zinc-blende AlAs, point defect B_i by HSE06 (remark: the guest may have taken a host atom's site) => r_min(B–As), charge state q = +3 2.15 Å
alpha-As2Te3 (C2/m), point defect B_i by HSE06 (remark: this charge state isn't settled) => r_min(B–As), charge state q = +3 2.04 Å, r_min(B–As), charge state q = +1 2.04 Å, r_min(B–As), charge state q = -2 2.09 Å